Computed values

NaLi₃CrO₅ [P1̄] by DD-r2SCANH -> excess of the least direct gap over the band gap by DD-r2SCANH 0.03 eV
KC2N3 [C2] by DD-r2SCANH -> excess of the least direct gap over the band gap by DD-r2SCANH 0.00 eV
BaGe₂S₅ [Fd3̄m] by DD-r2SCANH with spin-orbit coupling -> excess of the least direct gap over the band gap by DD-r2SCANH 0.00 eV
Li₂ZnCl₄ [I4̄] by DD-r2SCANH with spin-orbit coupling -> excess of the least direct gap over the band gap by DD-r2SCANH 0.00 eV
B₂O₃ [R3] by DD-r2SCANH -> excess of the least direct gap over the band gap by DD-r2SCANH 0.08 eV
Ba₂HfS₄ [I4/mmm] by DD-r2SCANH with spin-orbit coupling -> excess of the least direct gap over the band gap by DD-r2SCANH 0.07 eV
beta-GaSe [P63/mmc] by DD-r2SCANH with spin-orbit coupling -> excess of the least direct gap over the band gap by DD-r2SCANH 0.00 eV
CuP2 [P21/c] by DD-r2SCANH with spin-orbit coupling -> excess of the least direct gap over the band gap by DD-r2SCANH 0.01 eV
zinc-blende ZnSe [F-43m] by DD-r2SCANH with spin-orbit coupling -> excess of the least direct gap over the band gap by DD-r2SCANH 0.00 eV
MgZn₂BeTe₄ [I4̄] by DD-r2SCANH with spin-orbit coupling -> excess of the least direct gap over the band gap by DD-r2SCANH 0.00 eV
monazite-type CaSO₄ [P2₁/c] by DD-r2SCANH -> excess of the least direct gap over the band gap by DD-r2SCANH 0.10 eV
AgIO3 [P212121] by DD-r2SCANH with spin-orbit coupling -> excess of the least direct gap over the band gap by DD-r2SCANH 0.03 eV
cubic double perovskite Ba₂BiTaO₆ by DD-r2SCANH with spin-orbit coupling -> excess of the least direct gap over the band gap by DD-r2SCANH 0.00 eV
scheelite-type BaWO₄ [I4₁/a] by DD-r2SCANH with spin-orbit coupling -> excess of the least direct gap over the band gap by DD-r2SCANH 0.06 eV
Pb₂HfTiO₆ [P4mm] by DD-r2SCANH with spin-orbit coupling -> excess of the least direct gap over the band gap by DD-r2SCANH 0.44 eV
Ba2B6O11 [Fdd2] by DD-r2SCANH with spin-orbit coupling -> excess of the least direct gap over the band gap by DD-r2SCANH 0.00 eV
B1 LiCl by DD-r2SCANH -> excess of the least direct gap over the band gap by DD-r2SCANH 0.00 eV
MgBeSi2N4 [Pc] by DD-r2SCANH -> excess of the least direct gap over the band gap by DD-r2SCANH 0.31 eV
K2S3 [Cmc21] by DD-r2SCANH -> excess of the least direct gap over the band gap by DD-r2SCANH 0.06 eV
Mg2P2O7·2H2O [C2] by DD-r2SCANH -> excess of the least direct gap over the band gap by DD-r2SCANH 0.33 eV
Ag2TeSe2S [Cc] by DD-r2SCANH with spin-orbit coupling -> excess of the least direct gap over the band gap by DD-r2SCANH 0.07 eV
Bi4Si3O12 [I-43d] by DD-r2SCANH with spin-orbit coupling -> excess of the least direct gap over the band gap by DD-r2SCANH 0.07 eV
KCaF₃ [R3c] by DD-r2SCANH -> excess of the least direct gap over the band gap by DD-r2SCANH 0.04 eV
PaOF₃ [Cc] by DD-r2SCANH with spin-orbit coupling -> excess of the least direct gap over the band gap by DD-r2SCANH 0.05 eV
Lu₂TeO₆ [P2₁2₁2₁] by DD-r2SCANH with spin-orbit coupling -> excess of the least direct gap over the band gap by DD-r2SCANH 0.04 eV
Rb₃Lu₃Te₂S₄ [P3̄m1] by DD-r2SCANH with spin-orbit coupling -> excess of the least direct gap over the band gap by DD-r2SCANH 0.73 eV
CsLuO2 [P63/mmc] by DD-r2SCANH with spin-orbit coupling -> excess of the least direct gap over the band gap by DD-r2SCANH 0.40 eV
LiInSe₂ [R3̄m] by DD-r2SCANH with spin-orbit coupling -> excess of the least direct gap over the band gap by DD-r2SCANH 0.18 eV
SrBe(CN₂)₂ [I4̄2d] by DD-r2SCANH with spin-orbit coupling -> excess of the least direct gap over the band gap by DD-r2SCANH 0.15 eV
ScI3 [R-3] by DD-r2SCANH with spin-orbit coupling -> excess of the least direct gap over the band gap by DD-r2SCANH 0.32 eV
NaLaSe2 [R-3m] by DD-r2SCANH with spin-orbit coupling -> excess of the least direct gap over the band gap by DD-r2SCANH 0.57 eV
half-Heusler LiMgP [F4̄3m] by DD-r2SCANH -> excess of the least direct gap over the band gap by DD-r2SCANH 1.26 eV